First-principles data

* amorphous In-Zn-O with In:Zn = 1:2, In atom (neighbours O at 2.10, 2.16, 2.19, 2.20 and 2.23 Å; nearest metal Zn at 2.95 Å; 2.63 Å from the defect) at an O vacancy with one H 3.9 Å away (charge 0; as H on metal; the missing O was bonded to 1 In and 3 Zn; the metals nearest to the vacant site are In at 1.9 Å, Zn at 1.9 Å, In at 2.4 Å, In at 2.6 Å and Zn at 3.2 Å): DFT-r2SCAN (remark: a learned potential made the glass; it may ionize in a larger cell; this form is never the stable one in HSE06) l = 0 component of the spin population in the atom's PAW augmentation sphere 0.002 electrons, p-electron spin moment of the atom within its PAW sphere 0.001 electrons, d contribution to the atomic spin moment inside the PAW sphere 0.001 electrons
* Si(100)-(2×1) with one Si–OH and one Si–H on every dimer (same-side OH ordering along the row), reaction O-H* + ZrCp(NMe2)3 → O-Zr(C5H5)(NMe2)2* + HNMe2 (first ligand exchange), simulation box cross-sectional area: 1.18 nm2: transition-state theory on rev-vdW-DF2//r²SCAN+rVV10 (remark: r2SCAN+rVV10 missed its lab check on barriers; a barrierless path may exist; the saddle may be that of another motion) decimal log of the rate constant in s⁻¹ for passing the barrier from an intermediate at 100 °C 11.3, decimal log of the rate constant in s⁻¹ for passing the barrier from an intermediate at 200 °C 11.6, decimal log of the rate constant in s⁻¹ for passing the barrier from an intermediate at 300 °C 11.8, decimal log of the rate constant in s⁻¹ for passing the barrier from an intermediate at 400 °C 11.9
* 4H-silicon carbide (P6₃mc, No. 186), S_C-S_C associate, 4H polytype, charge 0, on the C site with 4 Si at 1.89 Å and the C site with 4 Si at 1.88 to 1.90 Å, atom: S with 4 Si at 2.17 to 2.54 Å, part of the defect: HSE06 ΔSCF on r²SCAN geometries (remark: such values missed their lab check, which had only other elements) S 2p BE shift referenced to the sulfur-on-carbon defect with charge +2 -1.54 eV
* zirconium interfacial diffusion at the coincidence-lattice interface of Rh(111) against O-terminated SiO₂ α-quartz (0001), coincidence-site match of 13:4 surface cells, θ = 13.9°, SiO₂ strain -1.5%, -1.5%: DFT-PBEsol (remark: the same calculation in r2SCAN missed its lab check; an idealized interface; metastable, as the host can rebuild around the defect) excess energy of the Zr_Rh–V_Rh defect complex over the most favorable Zr state there 1.51 eV, energy of interstitial or interstitialcy Zr above the most favourable Zr configuration there 1.32 eV
* HNMe2 adsorbed on GaN(10-10), with one F on each top Ga and one H on each top N, coverage 1.01 per nm², intact: rev-vdW-DF2//r²SCAN+rVV10 (remark: not checked against measurements) Ead (negative values indicate attraction to the surface) -0.88 eV
* AlMe2(OiPr) adsorbed on bare β-Si3N4(0001), adsorbed without dissociation, 0.67/nm²: r²SCAN+rVV10 (remark: the surface is metastable, as it has a lower form; at best metastable, as a reacted form is lower in r2SCAN+rVV10) net charge of the adsorbed species by Bader partitioning 0.07 e, vacuum level shift ΔE_vac due to adsorption -1.28 eV
* amorphous In-Ga-O with In:Ga = 1:2, In atom (with a share of the trapped electrons; neighbours O at 2.13, 2.18, 2.23, 2.25 and 2.55 Å; nearest metal In at 2.86 Å; 4.11 Å from the defect) at an O vacancy holding one H (charge -1; as H on metal; the missing O was bonded to 3 Ga; nearest metals Ga at 1.9 Å, Ga at 2.1 Å, Ga at 2.4 Å, Ga at 2.7 Å and Ga at 3.4 Å): r²SCAN ΔSCF (remark: not checked against measurements; a learned potential made the glass; it may ionize in a larger cell; metals trap two of the electrons, and in HSE06 such forms are almost never as stable as charge +1; without the cell's charged background, about 0.2 eV higher per unit of positive charge) ΔBE(In 3d) relative to the In mean in the defect-free film -0.66 eV
* diamond-cubic Ge (Fd-3m), N on Ge's site next to Sn on Ge's site, net spin 1 μB at charge 0 and 0 μB at charge -1: DD-r²SCAN (remark: one vibration describes it poorly; from an extrapolated curve; such values missed their lab check) HR factor, q = 0, starting at the q = -1 geometry 22